Relaxed structures from a DFT study of Tl on Si's site at the perfect screw dislocation in Si (Fd-3m)

They can include metastable forms and reference structures, such as a clean host or a free molecule. Learned potentials proposed many of the starting structures, and made any amorphous part.

The defect in the dipole's cell (Si575Tl, net moment 1 μB), relaxed in r2SCAN:
576
Lattice="20.3435 -18.8596 1.9249 19.8426 18.8596 -1.9245 0 0 15.3992" pbc="T T T"
Si 28.891 9.817 -0.949
Si 13.287 8.959 -0.693
Si 26.653 9.085 -0.728
Si 13.281 6.604 -0.629
Si 15.507 9.767 -0.55
Si 24.412 13.012 -0.568
Si 17.764 5.874 -0.461
Si 24.436 5.932 -0.527
Si 19.974 9.039 -0.488
Si 22.195 9.846 -0.529
Si 15.507 12.125 -0.515
Si 22.189 12.204 -0.477
Si 19.982 6.683 -0.448
Si 17.724 12.931 -0.437
Si 17.792 3.52 -0.323
Si 17.702 15.287 -0.302
Si 19.912 16.105 -0.282
Si 15.734 0.362 -0.034
Si 39.051 0.382 0.024
Si 19.848 18.457 -0.034
Si 5.596 0.442 0.083
Si 28.787 0.526 0.32
Si 13.504 -2.812 0.355
Si 26.77 -2.695 0.44
Si 5.487 2.786 0.358
Si 34.521 3.467 0.401
Si 32.301 2.644 0.529
Si 11.319 -3.701 0.643
Si 7.719 3.509 0.604
Si 11.307 -6.02 0.719
Si 7.711 5.884 0.697
Si 29.133 -6.692 0.809
Si 30.015 6.672 0.855
Si 30.022 9.031 0.927
Si 9.055 -6.684 1.048
Si 9.926 6.653 1.043
Si 9.927 9.017 0.96
Si 31.373 -5.991 1.142
Si 31.377 -3.667 1.122
Si 27.741 3.706 1.243
Si 27.758 6.021 1.172
Si 12.165 9.755 1.19
Si 25.545 9.854 1.247
Si 12.204 2.677 1.345
Si 14.412 5.84 1.343
Si 25.544 12.218 1.308
Si 6.763 -2.663 1.382
Si 16.633 6.643 1.439
Si 23.323 6.711 1.41
Si 16.628 8.999 1.392
Si 23.318 9.068 1.379
Si 18.848 9.805 1.436
Si 14.386 12.907 1.4
Si 4.544 -3.485 1.507
Si 25.562 2.803 1.53
Si 14.426 3.483 1.488
Si 21.105 5.904 1.484
Si 18.84 12.161 1.482
Si 21.057 12.969 1.472
Si 33.555 -2.822 1.551
Si 10.284 -0.55 1.6
Si 18.916 2.735 1.635
Si 21.127 3.548 1.615
Si 21.029 15.322 1.613
Si 25.494 0.444 1.839
Si 33.433 -0.473 1.85
Si 16.781 -0.433 1.949
Si 23.332 -0.378 1.909
Si 35.671 0.346 1.935
Si 2.195 0.418 1.913
Si 12.404 0.353 1.879
Si 18.987 0.385 1.899
Si 6.675 -0.339 2.03
Si 19.154 -16.125 2.188
Si 21.366 -15.309 2.205
Si 21.276 -3.539 2.197
Si 16.831 -2.786 2.179
Si 23.487 -2.721 2.235
Si 21.345 -12.955 2.332
Si 19.088 -6.702 2.331
Si 21.307 -5.894 2.337
Si 14.619 -3.59 2.286
Si 35.649 2.697 2.276
Si 4.363 3.577 2.284
Si 16.88 -12.222 2.376
Si 23.563 -12.154 2.403
Si 16.875 -9.863 2.423
Si 23.56 -9.798 2.431
Si 19.097 -9.058 2.377
Si 14.632 -5.944 2.417
Si 27.858 -3.517 2.416
Si 14.657 -13.028 2.471
Si 25.777 -6.643 2.49
Si 10.154 -2.773 2.51
Si 12.414 -9.089 2.626
Si 25.778 -8.995 2.565
Si 12.417 -6.741 2.631
Si 31.151 3.482 2.577
Si 28.009 -5.86 2.657
Si 8.813 2.868 2.651
Si 31.153 5.848 2.705
Si 8.71 0.562 2.93
Si 28.784 0.612 2.863
Si 28.893 9.83 2.907
Si 7.934 -5.865 3.04
Si 11.06 5.849 3.036
Si 32.516 -6.753 3.109
Si 28.886 2.913 3.09
Si 7.946 -3.497 3.158
Tl 30.24 -2.681 3.227
Si 11.061 3.483 3.177
Si 13.286 6.63 3.227
Si 26.662 6.72 3.164
Si 13.281 8.991 3.165
Si 26.662 9.077 3.151
Si 24.439 5.936 3.332
Si 15.507 9.777 3.301
Si 22.192 9.839 3.318
Si 15.503 12.133 3.338
Si 24.408 13.001 3.271
Si 17.758 5.867 3.387
Si 19.977 6.677 3.398
Si 19.972 9.033 3.359
Si 22.187 12.197 3.37
Si 17.72 12.94 3.416
Si 34.711 -3.598 3.464
Si 3.394 -2.716 3.489
Si 15.565 2.695 3.469
Si 17.781 3.511 3.522
Si 24.455 3.581 3.456
Si 36.924 -2.786 3.562
Si 22.246 2.768 3.561
Si 17.696 15.296 3.552
Si 19.907 16.109 3.572
Si 26.758 -0.329 3.711
Si 3.24 -0.376 3.826
Si 36.867 -0.432 3.802
Si 15.605 0.353 3.823
Si 22.292 0.418 3.826
Si 39.076 0.384 3.846
Si 19.83 18.459 3.84
Si 13.38 -0.461 3.926
Si 20.102 -0.402 3.852
Si 5.406 0.438 3.901
Si 32.488 0.376 3.913
Si 22.495 -16.092 4.103
Si 18.026 -15.35 4.146
Si 17.951 -3.571 4.117
Si 20.162 -2.754 4.093
Si 17.974 -5.925 4.25
Si 24.642 -3.481 4.223
Si 13.489 -2.805 4.204
Si 5.474 2.796 4.208
Si 18.005 -12.991 4.28
Si 24.691 -12.928 4.331
Si 20.226 -12.182 4.266
Si 20.222 -9.823 4.304
Si 22.445 -9.017 4.342
Si 15.756 -6.727 4.329
Si 22.442 -6.657 4.286
Si 26.874 -2.661 4.309
Si 30.328 -0.329 4.342
Si 34.531 3.505 4.262
Si 13.54 -12.24 4.441
Si 15.758 -9.083 4.364
Si 24.667 -5.844 4.376
Si 32.315 2.703 4.412
Si 26.915 -12.144 4.499
Si 13.539 -9.887 4.504
Si 26.917 -9.787 4.507
Si 11.258 -3.526 4.457
Si 7.659 3.687 4.49
Si 11.266 -5.901 4.555
Si 7.672 6.006 4.561
Si 29.146 -9.02 4.747
Si 29.154 -6.652 4.665
Si 30.02 6.653 4.698
Si 9.932 9.033 4.807
Si 30.02 9.017 4.771
Si 9.05 -6.667 4.906
Si 9.923 6.673 4.884
Si 31.417 -6.013 5.024
Si 27.802 5.894 5.046
Si 27.808 3.523 5.149
Si 12.167 9.766 5.07
Si 25.53 9.876 5.094
Si 31.562 -3.709 5.229
Si 6.772 -2.695 5.202
Si 12.214 2.647 5.221
Si 14.411 5.827 5.189
Si 16.629 8.997 5.24
Si 23.313 9.069 5.23
Si 25.53 12.229 5.16
Si 4.551 -3.502 5.343
Si 14.434 3.465 5.341
Si 21.098 5.907 5.333
Si 16.633 6.638 5.289
Si 23.315 6.712 5.26
Si 18.851 9.804 5.285
Si 18.845 12.162 5.329
Si 14.39 12.911 5.262
Si 21.064 12.972 5.32
Si 33.69 -2.803 5.448
Si 8.69 0.532 5.45
Si 25.579 2.79 5.383
Si 18.908 2.735 5.48
Si 21.118 3.552 5.461
Si 21.041 15.329 5.459
Si 6.571 -0.371 5.733
Si 33.668 -0.439 5.734
Si 18.967 0.384 5.723
Si 25.687 0.446 5.66
Si 16.778 -0.438 5.75
Si 23.463 -0.371 5.756
Si 2.195 0.416 5.811
Si 35.833 0.37 5.791
Si 12.299 0.322 5.872
Si 19.165 -16.124 6.032
Si 21.377 -15.313 6.05
Si 21.29 -3.529 6.05
Si 16.824 -2.787 6.017
Si 14.614 -3.596 6.129
Si 23.506 -2.714 6.096
Si 35.681 2.711 6.119
Si 4.359 3.575 6.139
Si 21.356 -12.957 6.179
Si 16.889 -12.205 6.229
Si 19.103 -9.048 6.229
Si 19.096 -6.692 6.183
Si 21.316 -5.885 6.189
Si 14.668 -13.002 6.331
Si 23.575 -12.152 6.252
Si 16.882 -9.85 6.275
Si 23.57 -9.795 6.28
Si 25.794 -6.645 6.34
Si 14.631 -5.95 6.257
Si 12.407 -9.089 6.448
Si 25.798 -9.009 6.409
Si 12.408 -6.732 6.432
Si 28.037 -3.492 6.365
Si 8.822 2.755 6.356
Si 28.02 -5.856 6.526
Si 10.161 -2.883 6.503
Si 31.129 3.485 6.454
Si 31.137 5.854 6.566
Si 10.266 -0.578 6.778
Si 30.372 -0.538 6.769
Si 28.89 9.816 6.75
Si 7.917 -5.861 6.898
Si 30.28 -2.863 6.949
Si 11.043 5.846 6.876
Si 32.512 -6.741 7.006
Si 7.915 -3.496 7.036
Si 11.029 3.478 6.997
Si 26.651 6.733 6.969
Si 13.291 8.953 7.008
Si 26.655 9.08 6.974
Si 28.917 2.762 7.094
Si 13.283 6.6 7.071
Si 24.412 13.011 7.132
Si 17.765 5.874 7.238
Si 24.437 5.93 7.173
Si 19.975 9.039 7.211
Si 15.508 9.766 7.151
Si 22.195 9.846 7.171
Si 15.509 12.124 7.188
Si 22.189 12.204 7.223
Si 3.415 -2.719 7.33
Si 15.582 2.7 7.326
Si 24.449 3.574 7.301
Si 19.982 6.682 7.251
Si 17.727 12.932 7.265
Si 34.77 -3.595 7.357
Si 36.961 -2.78 7.446
Si 22.237 2.768 7.401
Si 17.791 3.52 7.376
Si 17.726 15.286 7.414
Si 19.929 16.106 7.426
Si 32.418 0.341 7.621
Si 22.284 0.415 7.628
Si 13.568 -0.455 7.743
Si 3.371 -0.375 7.684
Si 20.079 -0.403 7.677
Si 26.667 -0.367 7.706
Si 36.88 -0.429 7.702
Si 15.734 0.359 7.663
Si 39.067 0.391 7.722
Si 19.854 18.458 7.668
Si 5.595 0.441 7.781
Si 20.152 -2.754 7.936
Si 22.49 -16.09 7.964
Si 18.047 -15.334 7.992
Si 17.941 -3.566 7.963
Si 28.771 0.553 8.049
Si 18.018 -12.98 8.127
Si 20.235 -12.176 8.112
Si 22.441 -6.661 8.136
Si 17.966 -5.921 8.098
Si 24.651 -3.502 8.072
Si 13.5 -2.813 8.053
Si 5.486 2.786 8.056
Si 34.532 3.48 8.103
Si 24.692 -12.928 8.19
Si 20.227 -9.821 8.151
Si 15.753 -9.081 8.215
Si 22.447 -9.017 8.189
Si 15.747 -6.724 8.18
Si 24.663 -5.86 8.224
Si 26.876 -2.695 8.198
Si 32.314 2.665 8.237
Si 13.527 -12.227 8.296
Si 11.316 -3.703 8.341
Si 7.718 3.508 8.303
Si 26.907 -12.127 8.396
Si 13.524 -9.863 8.352
Si 26.912 -9.775 8.384
Si 11.306 -6.021 8.418
Si 7.711 5.883 8.395
Si 29.151 -6.666 8.52
Si 29.148 -9.031 8.604
Si 30.015 6.673 8.556
Si 30.021 9.031 8.627
Si 9.054 -6.685 8.747
Si 9.927 6.65 8.74
Si 9.928 9.013 8.656
Si 31.365 -5.896 8.876
Si 27.761 6.011 8.88
Si 12.164 9.753 8.883
Si 25.545 9.853 8.947
Si 31.359 -3.517 8.986
Si 12.203 2.675 9.042
Si 27.751 3.693 8.958
Si 14.414 5.83 9.038
Si 25.545 12.217 9.008
Si 6.762 -2.664 9.081
Si 16.634 6.64 9.138
Si 23.323 6.71 9.108
Si 16.63 8.997 9.092
Si 23.318 9.067 9.078
Si 18.849 9.804 9.137
Si 14.381 12.908 9.099
Si 4.544 -3.486 9.207
Si 25.566 2.797 9.231
Si 14.427 3.476 9.186
Si 21.104 5.904 9.183
Si 18.841 12.159 9.183
Si 21.058 12.968 9.173
Si 33.593 -2.8 9.251
Si 10.283 -0.551 9.3
Si 18.915 2.735 9.334
Si 21.125 3.548 9.313
Si 21.037 15.322 9.321
Si 25.495 0.436 9.538
Si 33.492 -0.456 9.552
Si 16.779 -0.433 9.647
Si 23.331 -0.38 9.61
Si 2.199 0.418 9.613
Si 12.403 0.351 9.577
Si 18.985 0.384 9.596
Si 35.711 0.363 9.634
Si 6.673 -0.34 9.729
Si 19.162 -16.118 9.888
Si 21.372 -15.303 9.904
Si 21.277 -3.54 9.892
Si 16.825 -2.786 9.874
Si 23.489 -2.723 9.931
Si 21.351 -12.948 10.031
Si 19.089 -6.7 10.029
Si 21.306 -5.894 10.035
Si 14.615 -3.59 9.983
Si 35.66 2.707 9.978
Si 4.362 3.574 9.983
Si 16.885 -12.216 10.076
Si 23.569 -12.146 10.103
Si 16.877 -9.859 10.123
Si 23.568 -9.789 10.131
Si 19.099 -9.056 10.076
Si 14.631 -5.945 10.116
Si 14.662 -13.019 10.171
Si 25.791 -6.626 10.196
Si 10.153 -2.774 10.21
Si 12.413 -9.089 10.326
Si 25.788 -8.982 10.265
Si 12.416 -6.741 10.33
Si 28.042 -3.491 10.251
Si 8.812 2.865 10.35
Si 31.153 3.488 10.277
Si 28.028 -5.86 10.38
Si 31.151 5.851 10.407
Si 28.789 0.575 10.544
Si 8.709 0.56 10.629
Si 28.893 9.83 10.607
Si 7.934 -5.866 10.74
Si 11.06 5.843 10.733
Si 32.511 -6.755 10.796
Si 28.902 2.88 10.805
Si 13.286 8.974 10.849
Si 7.946 -3.497 10.857
Si 30.246 -2.764 10.916
Si 11.061 3.478 10.875
Si 13.288 6.617 10.919
Si 26.661 6.72 10.866
Si 26.662 9.077 10.852
Si 24.438 5.935 11.031
Si 15.506 9.774 10.999
Si 22.192 9.839 11.018
Si 15.5 12.131 11.035
Si 24.409 13.003 10.971
Si 17.758 5.866 11.086
Si 19.977 6.676 11.098
Si 19.972 9.032 11.059
Si 22.188 12.196 11.07
Si 17.718 12.938 11.115
Si 34.716 -3.595 11.167
Si 3.399 -2.717 11.192
Si 15.564 2.693 11.169
Si 17.78 3.51 11.222
Si 24.453 3.581 11.153
Si 36.929 -2.786 11.267
Si 22.243 2.77 11.259
Si 17.692 15.294 11.255
Si 19.904 16.108 11.276
Si 26.754 -0.335 11.417
Si 3.24 -0.377 11.529
Si 20.097 -0.402 11.55
Si 36.88 -0.433 11.505
Si 15.604 0.352 11.523
Si 22.286 0.419 11.523
Si 39.085 0.385 11.549
Si 19.828 18.457 11.545
Si 13.379 -0.461 11.625
Si 5.405 0.436 11.602
Si 32.494 0.355 11.587
Si 22.496 -16.092 11.803
Si 18.034 -15.343 11.847
Si 17.942 -3.572 11.811
Si 20.148 -2.755 11.781
Si 17.971 -5.926 11.948
Si 24.626 -3.489 11.917
Si 13.489 -2.805 11.903
Si 30.372 -0.549 11.853
Si 5.472 2.793 11.909
Si 18.009 -12.987 11.98
Si 24.688 -12.932 12.03
Si 20.229 -12.18 11.966
Si 20.221 -9.823 12.003
Si 22.443 -9.019 12.041
Si 15.753 -6.728 12.028
Si 22.435 -6.66 11.985
Si 26.846 -2.668 12.025
Si 34.519 3.487 11.963
Si 13.539 -12.24 12.142
Si 15.757 -9.084 12.064
Si 24.656 -5.851 12.075
Si 32.296 2.681 12.109
Si 26.911 -12.152 12.198
Si 13.539 -9.888 12.204
Si 26.911 -9.798 12.206
Si 11.258 -3.527 12.156
Si 7.657 3.681 12.189
Si 11.266 -5.901 12.255
Si 7.669 5.999 12.26
Si 29.145 -6.691 12.369
Si 30.018 6.655 12.398
Si 29.14 -9.049 12.45
Si 9.929 9.014 12.507
Si 30.019 9.018 12.471
Si 9.05 -6.666 12.606
Si 9.922 6.658 12.585
Si 31.398 -6.032 12.704
Si 27.801 5.892 12.745
Si 12.168 9.738 12.747
Si 31.411 -3.712 12.759
Si 27.809 3.517 12.847
Si 25.529 9.879 12.793
Si 6.775 -2.695 12.903
Si 12.214 2.646 12.922
Si 14.411 5.827 12.889
Si 16.629 8.996 12.939
Si 23.313 9.069 12.929
Si 25.53 12.231 12.86
Si 4.554 -3.501 13.046
Si 14.434 3.465 13.041
Si 21.096 5.908 13.032
Si 16.633 6.637 12.988
Si 23.314 6.712 12.959
Si 18.85 9.803 12.984
Si 18.844 12.161 13.028
Si 14.38 12.903 12.958
Si 21.064 12.972 13.019
Si 33.592 -2.817 13.094
Si 25.575 2.794 13.081
Si 8.69 0.531 13.15
Si 18.906 2.736 13.18
Si 21.116 3.553 13.16
Si 21.04 15.328 13.16
Si 33.657 -0.459 13.418
Si 6.572 -0.372 13.434
Si 18.965 0.384 13.423
Si 25.677 0.452 13.359
Si 16.777 -0.437 13.451
Si 23.453 -0.369 13.452
Si 2.193 0.414 13.514
Si 35.823 0.357 13.486
Si 12.3 0.322 13.572
Si 19.166 -16.125 13.733
Si 21.262 -3.534 13.736
Si 16.823 -2.787 13.717
Si 21.377 -15.315 13.751
Si 14.613 -3.596 13.829
Si 23.466 -2.716 13.77
Si 35.672 2.699 13.819
Si 4.356 3.571 13.839
Si 21.353 -12.96 13.879
Si 16.883 -12.214 13.929
Si 19.097 -9.053 13.928
Si 19.088 -6.698 13.883
Si 21.306 -5.889 13.885
Si 14.661 -13.015 14.032
Si 23.572 -12.158 13.952
Si 16.876 -9.857 13.975
Si 23.563 -9.802 13.979
Si 25.778 -6.66 14.036
Si 14.631 -5.95 13.957
Si 12.407 -9.089 14.148
Si 25.79 -9.022 14.108
Si 12.408 -6.732 14.132
Si 27.988 -3.511 14.059
Si 8.822 2.754 14.057
Si 28.002 -5.877 14.218
Si 10.164 -2.883 14.204
Si 31.12 3.48 14.151
Si 31.134 5.85 14.264
Si 30.354 -0.59 14.38
Si 10.267 -0.578 14.479
Si 7.918 -5.861 14.598
Si 30.24 -2.906 14.583
Si 11.043 5.844 14.579
Si 32.518 -6.781 14.668
Si 7.918 -3.496 14.737
Si 11.03 3.476 14.699
Si 26.648 6.74 14.662
Si 28.912 2.751 14.792
Si 34.7 -3.601 15.02
Si 3.414 -2.719 15.031
Si 15.582 2.703 15.028
Si 24.446 3.578 14.999
Si 36.914 -2.787 15.127
Si 22.236 2.769 15.1
Si 32.384 0.313 15.289
Si 22.281 0.416 15.328
Si 13.57 -0.454 15.444
Si 3.371 -0.375 15.386
Si 20.077 -0.403 15.377
Si 26.657 -0.354 15.401
Si 36.857 -0.437 15.405
Si 20.151 -2.753 15.637
Si 22.487 -16.093 15.665
Si 18.039 -15.342 15.691
Si 17.94 -3.566 15.664
Si 24.577 -3.515 15.738
Si 18.012 -12.988 15.827
Si 20.23 -12.183 15.812
Si 22.428 -6.671 15.833
Si 17.965 -5.922 15.799
Si 24.687 -12.934 15.89
Si 20.22 -9.828 15.851
Si 15.751 -9.083 15.915
Si 22.44 -9.026 15.888
Si 15.746 -6.726 15.88
Si 24.648 -5.87 15.918
Si 13.524 -12.232 15.995
Si 26.903 -12.137 16.096
Si 13.523 -9.867 16.052
Si 26.903 -9.789 16.084
Si 29.14 -9.051 16.302
